Calculated properties

Crystal & Space group & System & Method & Remark & Result \\
\hline
GaIn$_{2}$AsSb$_{2}$ & P3m1, No. 156 & - & r2SCAN & doubtful: the k-mesh, or the interpolation on it, may be too coarse & isotropic shear modulus μ (Hill approximation) 18.83 GPa; Hill Young's modulus E$_{H}$ 50.22 GPa; elastic stiffness coefficient c$_{11}$ 73.81 GPa; elastic stiffness coefficient c$_{12}$ 48.57 GPa; Poisson's ratio ν$_{H}$ in the Hill approximation 0.333; Vickers hardness H$_{V}$ from an empirical formula 2.844 GPa \\
Zr$_{2}$SrBaO$_{6}$ & P4/mmm, No. 123 & - & PBE & - & cell volume per atom 15 Å³ per atom \\
ZrMo3Fe3Sn6 & Cmm2 & - & AM05 & doubtful: it includes the strain energy of another functional's geometry & formation enthalpy -0.1 eV/atom \\
Sn5Ge4C & R3m & - & GFN1-xTB (tight binding) & without LO-TO splitting & ω$_{max}$(Γ) 512 1/cm \\
SnZnSc$_{2}$O$_{6}$ & P$\bar{6}$m2, No. 187 & - & PBEsol & - & ρ$_{calc}$ 5.101 g/cm^3; ⟨d$_{NN}$⟩ 2.014 Å; unit cell dimension a 3.490 Å; cell length c 11.42 Å; average nearest-neighbor distance at the 3-coordinate Zn site 2.015 Å \\
ordered Zr$_{0.5}$Hf$_{0.5}$O$_{2}$ & P$\bar{4}$m2, No. 115 & +2% biaxial strain parallel to (001), zero out-of-plane strain & HSE06@PBE & - & theoretical band gap 5.9 eV \\
Bi$_{2}$Pd$_{2}$Ba & P4/mmm, No. 123 & - & r2SCAN & - & formation enthalpy -0.6 eV/atom \\
W$_{3}$NbSe$_{8}$ & P$\bar{6}$m2, No. 187 & ε$_{biax}$ = +1% in the (0001) plane & rVV10 & - & cell volume per atom 22 Å³ per atom \\
ordered Sn$_{0.5}$Si$_{0.5}$O$_{2}$ & C222$_{1}$, No. 20 & +2% biaxial strain parallel to (001), zero out-of-plane strain & mBJ & - & theoretical band gap 5.3 eV \\
Al$_{2}$YLuO$_{6}$ & Imm2, No. 44 & - & PBEsol & - & ε$_{s}$ 30 \\
CrAgS$_{2}$ & R3m, No. 160 & ε$_{biax}$ = -2% in the (0001) plane & PET-OMat-S (machine-learned potential) & - & strain energy per atom 5.236 meV atom⁻¹; average in-plane stress (σ$_{xx}$ + σ$_{yy}$)/2 (tensile > 0) -2.329 GPa \\
Sn3As2 & Pn-3m & at 1 GPa & PET-OMat-S (machine-learned potential) & - & cell volume per atom 31 Å³ per atom \\